DFT results

compound	space group	case	functional	remark	result
tantalum(II) oxide (TaO)	I-4m2	constrained to the VO lattice	DFT-r2SCAN	-	mean distance to the nearest neighbour 1.972 Å; mean distance from the Ta site to its 4 nearest neighbours 1.972 Å
K2PdS2	Cmc21	-	vdW-DF-C09	doubtful	hole mass (harmonic mean over directions) 2.348 m_e
K3CrO8	I-42m	-	vdW-DF2	-	formation energy -1.44 eV/atom
Fr3RbCu4	Pmmm	-0.5% (001) biaxial strain	DFT-r2SCAN	-	lattice constant a 4.289 Å; lattice constant b 6.071 Å; lattice constant c 12.21 Å; density 5.270 g/cm³; mean distance to the nearest neighbour 3.673 Å; shortest distance from Cu to its first shell of neighbours 3.614 Å
1T-niobium(IV) sulfide	-	under an applied pressure of 2 GPa	DFT (LDA)	-	volume 17.3 Å³/atom
In3Al2PSb4	C2	-	DFT-PBEsol	-	hole mass (harmonic mean over directions) 0.086 m_e
LaPtSn2Si	I4mm	-	DFT-PBEsol	-	density of states within about 0.2 eV of the Fermi level 0.305 states/eV per atom
Ni2GeSi	P4/nmm	-1.5% (001) biaxial strain	DFT (LDA)	doubtful	density of states within about 0.2 eV of the Fermi level 0.293 states/eV per atom
Pt3Ge	I4/mcm	under an applied pressure of 9 GPa	DFT-PBEsol	doubtful: the average over energy may be far from the value at the Fermi level itself, and can even change the other way	density of states within about 0.2 eV of the Fermi level 0.237 states/eV per atom
LaAg2InO2Se2	P4mm	-	DFT-PBEsol	-	formation energy -1.27 eV/atom
CaPd6Bi	Cmmm	-	SevenNet-l3i5 (machine-learned potential)	-	volume 17.7 Å³/atom
PbSn4HgSe6	P2/m	+1% (010) biaxial strain	DFT-r2SCAN	-	density of states within about 0.4 eV of the Fermi level 0.215 states/eV per atom; energy relative to the unstrained cell 1.194 meV/atom; mean in-plane stress, positive in tension 0.687 GPa
C6H6N2O2Te	P-1	under an applied pressure of 1 GPa	rVV10	-	volume 10.7 Å³/atom
CdSb2	Pa-3	-	DFT-PBEsol	-	formation energy 0.16 eV/atom
Ga5Al2Sb7	I-4m2	-	LAK	-	theoretical smallest direct gap 0.981 eV
FeCu4S5	I-4	-	DFT-r2SCAN	-	formation energy -0.38 eV/atom
CmPt2	Fd-3m	under an applied pressure of 12 GPa	PBEsol+SOC	-	density of states within about 0.2 eV of the Fermi level 0.461 states/eV per atom; largest spin moment on one atom 6.356 μB; largest orbital moment on one atom, in size 0.131 μB
In2Ga3P4Sb	R3m	-	SOGGA11-X	-	theoretical smallest direct gap 1.928 eV
KFeO6Cl	P312	under an applied pressure of 5 GPa	DFT-HSE06	-	lattice constant a 4.641 Å; lattice constant c 5.706 Å; density 3.531 g/cm³; mean distance to the nearest neighbour 1.766 Å; mean distance from the Cl site to its 6 nearest neighbours 1.637 Å
lanthanum orthoarsenate (LaAsO4)	I41/amd	-2% (001) biaxial strain	DFT-HSE06	-	theoretical smallest direct gap 6.199 eV; mean in-plane stress, positive in tension -3.718 GPa
CuGeOS	P4/nmm	-	r²SCAN+rVV10	-	reflectance at 589 nm 8.539 %; refractive index at 589 nm 1.261; extinction coefficient at 589 nm 0.635; refractive index at 193 nm 1.808; extinction coefficient at 193 nm 1.056
SrMnSb2	P4/nmm	+0.75% (001) biaxial strain	DFT-PBEsol	-	volume 26.5 Å³/atom
LaAgSbF	P4/nmm	-	DFT-PBEsol	-	volume 20.5 Å³/atom
methane (CH4)	I-43m	under an applied pressure of 1.5 GPa	HSE06+D3	doubtful: two programs disagree under rVV10	hole mass (harmonic mean over directions) 1.591 m_e
Ba2LaSbO6	R-3	-0.5% (0001) biaxial strain	DFT-PBEsol	-	mean electron effective mass 0.63 m_e
yttrium sesquisulfide (Y2S3)	Fddd	+2% biaxial strain in (001), no Poisson relaxation	CHGNet 0.3.0 (machine-learned potential)	-	energy relative to the unstrained cell 5.450 meV/atom; mean in-plane stress, positive in tension 1.571 GPa
FeCo2Rh	I4/mmm	-	DFT-r2SCAN	-	net magnetic moment 1.92 μB/atom
ScTiSnN	P-3m1	-	LDA (VWN)	-	density of states within about 0.2 eV of the Fermi level 0.494 states/eV per atom
InBAs2	P3m1	-	DFT-r2SCAN	-	volume 20.7 Å³/atom
PdNi	Cmcm	FM	DFT-r2SCAN	-	volume 13.0 Å³/atom
CsCrTe2	R3m	+1% biaxial strain in the (0001) plane	DFT-r2SCAN	-	mean electron effective mass 0.35 m_e
In5P2As2Sb	C2	-	DFT-PBEsol	without LO-TO splitting	highest zone-center phonon frequency 311 cm-1